PBEsol ΔSCF on r²SCAN+rVV10 geometries gives a surface Co atom (bonded to 9 Co, and to Cl of the adsorbate; 0.1 Å above the adsorbate-free surface's top heavy atom; one of 7 alike) beside the adsorbed product of the step MoOCl4 → MoOCl3* + Cl* on bare Co(0001) slab (adsorption density 1.19 nm⁻²) (remark: its lab check passed, but had no case like this; its calibration, in a metal, may not carry over; the product may have lower forms; about the mean of a spin-split line) an EB(Co 2p3/2) (EF = 0, calibrated to one experimental line) of 778.14 eV.
r²SCAN on r²SCAN+rVV10 geometries gives a free-standing (001) film of 6 cation layers cut from polar orthorhombic (Pca21) ZrO2 (polar axis c, at -3% biaxial strain, bare, faces named by its polarization as cut) (remark: not checked against measurements) an energy of the equally strained parent crystal relative to the unstrained bulk monoclinic (P21/c) phase of 156.0 meV per cation.
RPBE on PBEsol geometries gives Ni on Ru's site at the prismatic ⟨a⟩ edge dislocation in Ru (P63/mmc) (Burgers vector 1/3⟨11-20⟩, line along [0001], glide plane (1-100), one defect per 8.5 Å of line) (remark: the same calculation in r2SCAN missed its lab check in other metals) a dislocation binding energy Eb (Eb > 0 means attraction) of 0.60 eV.
r²SCAN+rVV10 on rescaled rev-vdW-DF2 geometries predicts that substitutional C on the Ta site 3.3 Å below the N-terminated ε-TaN(10-11) surface (optimized geometry has C off its nominal site) (remark: the same calculation in rev-vdW-DF2 missed its lab check on pure metals) has a substitution energy of C for Ta (C referenced to gas-phase CH4 minus 2 H2, Ta to solid Ta) of 7.09 eV.
harmonic transition-state theory on r²SCAN+rVV10//rev-vdW-DF2 gives the reaction H2* + Cl* → HCl* + H* on Rh(111) precovered with 7.0 Cl per nm² (1.01 nm² cell) (remark: the same calculation in rev-vdW-DF2 missed its lab check on clean surfaces' barriers; the slab's lower magnetic state isn't used) a log₁₀(k1/s⁻¹), forward step, per site with θ = 1 for each adsorbed reactant, T = 200 °C of 3.0, a log₁₀(k1/s⁻¹), forward step, per site with θ = 1 for each adsorbed reactant, T = 300 °C of 4.3, a log₁₀(k1/s⁻¹), forward step, per site with θ = 1 for each adsorbed reactant, T = 400 °C of 5.2 and a log10 of the reverse rate coefficient in s⁻¹ per surface site at 300 °C, for unit coverages of the reacting species of 4.3.
HSE06 on r²SCAN geometries predicts that an O atom (bonded to 2 Ga and 1 Zn; 3.84 Å from the defect) at interstitial H (charge +1; as a hydroxyl; nearest metals Zn at 2.4 Å, Ga at 2.5 Å, Ga at 2.6 Å, In at 2.8 Å and In at 3.0 Å) in amorphous InGaZnO4 of low density (4.75 g/cm³) (remark: such values missed their lab check; a learned potential made the glass; includes a lasting rearrangement of the glass) has a ¹⁷O quadrupolar coupling constant C_Q of 4.82 MHz.
ωB97M-V//ωB97X-D3(BJ) predicts that the gas-phase dissociative electron attachment e⁻ + PtBr2(CO)2 → PtBr(CO)2⁻ + Br (remark: not checked against measurements) has a 0 K thermochemical threshold energy of -0.32 eV.
rev-vdW-DF2 predicts that the surface reaction CHNH(ads) → HCN(ads) + H(ads) on the Mo/N-terminated (001) plane of β-Mo2N (remark: this method missed its lab check) has a reaction barrier measured from the adsorbed reactant of 1.11 eV.
r²SCAN + Landauer transport gives the bcc Mo(110) / R-3m CaSi2(11-20) junction (layers listed bottom to top, 10:1 commensurate supercell, up to 1.4% strain, close-packed directions misaligned by 1° between successive crystals) (remark: this method missed its lab check on sharp joins of pure metals; an idealized interface; sensitive to the cell, as the crystal has few channels) a RA of 9.32 fΩ m², an electron reflection coefficient R (mean), bottom Mo side incidence of 93.4 %, a mean backscattering probability for electrons from the upper CaSi2 of 52.3 % and a G/A (Landauer) of 0.07822 ×10¹⁵ S/m².
HSE06 hybrid DFT predicts that Fe on the Si site (Fe_Si) in alpha-quartz SiO2 (spin-polarized, total moment 5 μB at charge state -1 and 4 μB at charge state -2) (remark: such barriers missed their lab check, and real ones can be far lower) has a classical thermal barrier for electron capture from the 1D configuration-coordinate model, starting charge state -1 of 0.03 eV and an electron capture barrier from Marcus theory (initial charge state -1) of 0.03 eV.
CCSD(T)//ωB97X-D3(BJ) gives AuCl(NH3) → Au(NH3) + Cl (gas phase) (remark: not checked against measurements) an energy required to break the bond at T = 0 K of 4.36 eV.
r²SCAN+rVV10 gives the reaction Ru(dmbd)(CO)2* + H2 → Ru(dmbd)(CO)(H2)* + CO on β-Si3N4(0001) with 6.0 OH and 6.0 NH per nm², carrying the product of Ru(dmbd)(CO)3 → Ru(dmbd)(CO)2* + CO (surface cell area 1.50 nm²) (remark: not checked against measurements; the adsorbed and transition states count from slightly different forms of the surface; the reference surface relaxed to a lower form; the slab has a lower form) a ΔE‡ (from the adsorbed state) of 1.65 eV.
ωB97M-V//ωB97X-D3(BJ) gives gaseous MoCpBr2 (name: dibromo(cyclopentadienyl)molybdenum) a positive-ion energy change on relaxing from the neutral's geometry of -0.30 eV and a ΔE for anion relaxation from the neutral equilibrium structure of -0.13 eV.
r²SCAN+rVV10 predicts that Cl-doped Rh(111)/bilayer graphene coincidence interface (1 solute per 0.81 nm², 13:16 surface-cell coincidence, twist 13.9°, graphene strain -1.6% and -1.6%) (remark: not checked against measurements; an idealized interface, with no sites tried inside the graphene; the host has moments that may be an artifact) has an E_seg,FS (solute, bulk Rh substitutional site to Rh fracture surface, negative if bound) of -5.07 eV.
B3LYP-D4/C-PCM with no outer waters predicts that the neutral complex [Hf(H3SiO4)2(OH)2(H2O)2] in water (octahedral, singlet, ligand bound by 2 O, protonated at O ×6; ligand, in any protonation state: silicate) has a largest harmonic wavenumber of 3861 cm^-1.
r2SCAN meta-GGA predicts that Al (Fm-3m) (under a constant hydrostatic tension of 2 GPa, in tension along [111], other stresses relaxed, stress and strain counted from the hydrostatic state) has a lateral strain ε_lat normal to the plane containing the load axis and [1-10] at 15% longitudinal tensile strain of -2.5 %.